Computed values

We ran HSE06 on triclinic CdSnGe2Cl8 [P-1] and found that its calculated band gap is 3.34 eV.
We ran HSE06 on tetragonal Rb2MnCl2F2 [I4/mmm] and found that its sizes of the largest moments within atomic spheres (Mn) is 4.35 μB.
We ran r2SCAN on cubic TiV4Mo [F-43m] and found that its states at the Fermi level per eV per atom of its element (Ti 3d) is 1.93, its states at the Fermi level per eV per atom of its element (V 3d) is 1.55 and its states at the Fermi level per eV per atom of its element (Mo 4d) is 1.07.
We ran r2SCAN on tetragonal Y2Pd4GaGe3 [P-4m2] and found that its states at the Fermi level per eV per atom of its element (Y 4d) is 0.75, its states at the Fermi level per eV per atom of its element (Pd 4d) is 0.30, its states at the Fermi level per eV per atom of its element (Ga 4s) is 0.040, its states at the Fermi level per eV per atom of its element (Ga 4p) is 0.36, its states at the Fermi level per eV per atom of its element (Ge 4s) is 0.030 and its states at the Fermi level per eV per atom of its element (Ge 4p) is 0.46.
We ran r2SCAN on monoclinic PbMgHg2F8 [P2/m] and found that its energy above hull is 65 meV/atom, its cohesive energy is 3.38 eV/atom, its density is 7.49 g/cm³ and its formation energy with spin-orbit coupling is -2.302 eV/atom.
When C7H3Br2N [C2/m] is calculated with r2SCAN+rVV10, the electrons per atom (filled shells, Br 4p) is 5.0 and the band centre from the valence band top (filled shells, Br 4p) is -2.21 eV.
We ran r2SCAN on monoclinic La3Ni3Ge [C2/m] and found that its absorption of a small sphere in water (400 to 700 nm) is 17 μm²/μm³ and its absorption of a small sphere in water (700 to 1350 nm) is 5.0 μm²/μm³.
We ran r2SCAN on cubic La4PtAg [F-43m] and found that its nearest neighbours (La–Pt) is 2.98 Å, its nearest neighbours (Ag–Ag) is 3.29 Å and its nearest neighbours (La–Ag) is 3.42 Å.
We ran r2SCAN on cubic V3RhN [Pm-3m] and found that its reflectance (450 nm) is 59 %, its reflectance (550 nm) is 56 %, its reflectance (633 nm) is 61 % and its reflectance (650 nm) is 61 %.
When monoclinic Ta6W [C2/m] is calculated with r2SCAN, the interband ε2 (0.5 eV) is 92, the interband ε2 (0.75 eV) is 36, the interband ε2 (1 eV) is 17, the interband ε2 (1.25 eV) is 11, the interband ε2 (1.5 eV) is 9.4 and the interband ε2 (2 eV) is 11.
When Cd3(TeO3)2Cl2 [C2/m] is calculated with r2SCAN+rVV10, the field gradient Vzz (Te) is -42.2 ×10²¹ V/m², the field gradient's asymmetry (Te) is 0.26, the field gradient Vzz (Cl) is -5.13 ×10²¹ V/m², the field gradient's asymmetry (Cl) is 0.36, the quadrupole coupling size (Cl) is 10.1 MHz and the highest NQR line (Cl) is 5.17 MHz.
When monoclinic Ca2AuAl [P2_1/m] is calculated with r2SCAN, the nearest neighbours (Au–Al) is 2.56 Å and the nearest neighbours (Ca–Al) is 3.18 Å.
When tetragonal LaMg2Zn4 [I4/mmm] is calculated with r2SCAN, the interband ε2 (3 eV) is 11 and the interband ε2 (5 eV) is 4.1.
When orthorhombic GaTeF [Pnnm] is calculated with r2SCAN+rVV10, the calculated least direct gap slope with log volume is 2.70 eV and the hydrostatic bulk modulus is 25.8 GPa.
When rhombohedral Ni3Ir [R-3m] is calculated with r2SCAN, the nearest neighbours (Ni–Ni) is 2.46 Å and the nearest neighbours (Ir–Ir) is 2.59 Å.
When Zr2Ni12P7 [P-6] is calculated with r2SCAN, the resistivity times mean free path along worst axis is 59.8 ×10⁻¹⁶ Ω m².